Simulation summary

Pb2CaMoO6 (C2/m), at the lattice parameters of Ba2CaMoO6 by DFT-HSE06 => lowest zone-center optical phonon frequency (negative if imaginary) -74.59 cm-1
CdSiP2 (I-42d) by DFT-PBEsol => lowest zone-center optical phonon frequency (negative if imaginary) 63.92 cm-1
V6PtNi (Pm-3) by DFT-PBEsol => lowest zone-center optical phonon frequency (negative if imaginary) 121.8 cm-1
Ta3Cr (P4/mmm), (100) plane strained biaxially by +2% by PET-OMat-S (machine-learned potential) => lowest zone-center optical phonon frequency (negative if imaginary) 88.21 cm-1
Rh3CuAl4 (P4/mmm) by SevenNet-0 (machine-learned potential) => lowest zone-center optical phonon frequency (negative if imaginary) 63.82 cm-1
rhombohedral perovskite KNbO3 by DFT-PBEsol => lowest zone-center optical phonon frequency (negative if imaginary) 177.6 cm-1, κl,avg (300 K) 8.608 W/m·K, lattice thermal conductivity perpendicular to the c axis at 300 K 8.673 W/m·K, phonon thermal conductivity along the c-axis at 300 K 8.479 W/m·K, isotopically pure lattice thermal conductivity κ_pure at 300 K, averaged over x, y and z 8.655 W/m·K; vs expt.: KNbO3 (orthorhombic, Amm2): thermal conductivity 4 W/(m K)
Ge4S3Te (C2/m) by DFT-PBEsol => lowest zone-center optical phonon frequency (negative if imaginary) -113.0 cm-1
RbTaSCl4 (C2) by r2SCAN+D3(BJ) => lowest zone-center optical phonon frequency (negative if imaginary) 51.74 cm-1
FePt2Ni (P4/mmm) by EAM (force field) => lowest zone-center optical phonon frequency (negative if imaginary) 101.5 cm-1
AlB2-type HfB2 (P6/mmm) by DFT-PBEsol => lowest zone-center optical phonon frequency (negative if imaginary) 451.4 cm-1
Ti2Sn (I4/mmm), +1.2% shear strain between [001] and [100] by DFT-PBEsol => lowest zone-center optical phonon frequency (negative if imaginary) 193.8 cm-1
MgZnTe2 (Pmc2_1) by DFT-r2SCAN => lowest zone-center optical phonon frequency (negative if imaginary) 39.73 cm-1, average electronic part of the relative permittivity 6.168, long-wavelength refractive index n∞ averaged over polarisation directions 2.483
NbW (Fd-3m), [001] axis strained uniaxially by -3% by PET-OMat-S (machine-learned potential) => lowest zone-center optical phonon frequency (negative if imaginary) 159.8 cm-1
PtAl5 (P-3m1) by EAM (force field) (remark: doubtful: it relaxed to a cell whose proportions differ from the given one's by over 8%) => lowest zone-center optical phonon frequency (negative if imaginary) 53.36 cm-1
BaScCuS3 (Cmcm) by DFT-PBEsol => lowest zone-center optical phonon frequency (negative if imaginary) 66.52 cm-1, κl,avg (300 K) 3.343 W/m·K, isotopically pure lattice thermal conductivity κ_pure at 300 K, averaged over x, y and z 3.370 W/m·K
Li2CaBr4 (C2/m) by DFT-r2SCAN => lowest zone-center optical phonon frequency (negative if imaginary) 42.23 cm-1, average electronic part of the relative permittivity 2.803, long-wavelength refractive index n∞ averaged over polarisation directions 1.674
Pd4AuSn (C2/m) by SevenNet-0 (machine-learned potential) => lowest zone-center optical phonon frequency (negative if imaginary) 65.59 cm-1
MgLi2SiTe4 (I-42m), +2% uniaxial strain along [100], other dimensions held by DFT-PBEsol => lowest zone-center optical phonon frequency (negative if imaginary) 44.10 cm-1, average electronic part of the relative permittivity 6.480, long-wavelength refractive index n∞ averaged over polarisation directions 2.546
Al2B4N3P3 (C222), [100] axis strained uniaxially by +3% by DFT-PBEsol => lowest zone-center optical phonon frequency (negative if imaginary) 169.2 cm-1, κl,avg (300 K) 22.64 W/m·K, isotopically pure lattice thermal conductivity κ_pure at 300 K, averaged over x, y and z 22.80 W/m·K
CsPSSe2 (Immm), [100] axis strained uniaxially by +0.8% by DFT-HSE06 => lowest zone-center optical phonon frequency (negative if imaginary) 28.97 cm-1
Mg2In2O5 (R3m), [0001] axis strained uniaxially by +3% by DFT-PBEsol => lowest zone-center optical phonon frequency (negative if imaginary) 61.54 cm-1, average electronic part of the relative permittivity 4.107, long-wavelength refractive index n∞ averaged over polarisation directions 2.027, extraordinary minus ordinary refractive index -0.048
Al2S3 (R-3) by DFT-r2SCAN => lowest zone-center optical phonon frequency (negative if imaginary) 171.1 cm-1, average electronic part of the relative permittivity 6.008, long-wavelength refractive index n∞ averaged over polarisation directions 2.451, extraordinary minus ordinary refractive index -0.049
MnFe2 (Cmcm), +1.2% biaxial strain in the (100) plane by PET-OMat-S (machine-learned potential) => lowest zone-center optical phonon frequency (negative if imaginary) 139.3 cm-1
CmCo2 (Fd-3m) by DFT-r2SCAN (remark: not the ground state) => lowest zone-center optical phonon frequency (negative if imaginary) 92.47 cm-1